Computed values

Task: estimate the PBEsol result for RbLaS2 [#166] (biaxially strained by +1.2% in the (10-10) plane).
Answer: total (electronic + ionic) dielectric constant 13.0

Task: estimate the PBEsol result for HfZrTi2Se8 [Pmm2].
Answer: highest spin moment of any atom 0.400 μB

Task: estimate the PBEsol result for a two-dimensional (2D) nanosheet of GeI2.
Answer: computed minimum direct band gap 2.476 eV

Q: What does HSE03 give for ZrSn3S8 [#166] (+1.6% [0001] uniaxial strain)?
A: The computed band gap is 1.27 eV.

Q: What does PBEsol give for CaCo2As2 [#139]?
A: The volume is 15.8 Å³/atom.

Task: estimate the SevenNet-l3i5 (machine-learned potential) result for Li6CSe [#187].
Answer: volume 14.0 Å³/atom

Task: estimate the PET-MAD-S 1.6 (machine-learned potential) result for ordered TiSi0.5Ge0.5 [#47] (remark: without LO-TO splitting).
Answer: top zone-centre optical mode 376 cm⁻¹

Task: estimate the MACE-MPA-0 (machine-learned potential) result for NaLiMn4S8 [#216] (at 10 gigapascals).
Answer: volume 16.2 Å³/atom

Task: estimate the MACE-MPA-0 (machine-learned potential) result for RuB2 [#59] (+2% [001] uniaxial strain).
Answer: energy relative to the unstrained structure 6.359 meV/atom and stress along the uniaxial loading direction (positive for tension) 11.27 GPa

Task: estimate the PBE result for ZrTi2N2O [I4mm] (+1% biaxial strain in the (100) plane).
Answer: DOS near EF (about ±0.2 eV) 0.528 states/eV per atom

Q: What does WC give for Li2TaSe2 [#115]?
A: The frequency of the lowest Γ-point optical mode (negative values denote imaginary frequencies) is 60.69 cm⁻¹.

Task: estimate the PW91 result for CrFeIr4Ge2 [R-3m].
Answer: magnetization M 0.86 μB per atom

Q: What does PBE give for Ca4Ni3C5 [#12]?
A: The cell parameter a is 11.11 Å, the unit cell dimension b is 3.762 Å, the length of lattice vector c is 9.787 Å and the conventional unit cell angle β is 112.9 °.

Task: estimate the vdW-DF2 result for fcc Ru.
Answer: DOS near EF (about ±0.2 eV) 1.300 states/eV per atom, avg. Fermi velocity vF 6.055 10⁵ m/s, Voigt–Reuss–Hill shear modulus 145.6 GPa, modulus of elasticity (Hill average) 362.3 GPa, c11 366.2 GPa and c12 170.5 GPa
Measurements on Ru (P63/mmc) find a shear modulus of 172.6 GPa and a Young's modulus of 414 GPa (static).

Q: What does r2SCAN+rVV10 give for MgZnNBr [R3m] (at 1.5 GPa)?
A: The electron effective mass is 0.19 m0.

Task: estimate the PBE+U result for MnV2O6 [C2/m] (at 16 GPa).
Answer: highest spin moment of any atom 4.277 μB

Task: estimate the r2SCAN result for Na3BiSe3 [#198] (at 2 gigapascals).
Answer: electron effective mass 0.85 m0

Task: estimate the mBJ result for ScBi2AlO6 [#148] (remark: doubtful).
Answer: harmonic mean of the directional hole effective masses 1.628 m0

Q: What does PBE+D3(BJ) give for ordered HfS0.5Se1.5 [#156] (biaxially strained by +1% in the (0001) plane)?
A: The cell parameter a is 3.723 Å, the length of lattice vector c is 11.95 Å, the D_calc is 7.244 g cm⁻³, the mean nearest-neighbour distance is 2.630 Å, the d_min(S–first shell) is 2.548 Å and the maximum distance from S to its first-shell neighbors is 2.548 Å.

Q: What does r2SCAN give for MoP2 [Cmc21] (+1.5% shear strain between [100] and [010])?
A: The DOS near EF (about ±0.2 eV) is 0.160 states/eV per atom, the energy relative to the unstrained structure is 1.309 meV/atom and the τ is 1.896 GPa.

Task: estimate the PBE result for a two-dimensional (2D) nanosheet of ZrSe2 (remark: without LO-TO splitting).
Answer: top zone-centre optical mode 249 cm⁻¹

Task: estimate the PBE0 result for ordered CoGe0.25Si0.75 [#146] (remark: doubtful: the step to a band edge, which was taken from another method's bands, may not hold here).
Answer: computed band gap 0.65 eV

Task: estimate the PBE result for CoNi2WO6 [#146] (at 4 gigapascals).
Answer: magnetization M 0.30 μB per atom

Q: What does PBEsol give for GaAl3NSb3 [#8]?
A: The mean distance d_avg of the 4 nearest atoms from the N site is 2.054 Å.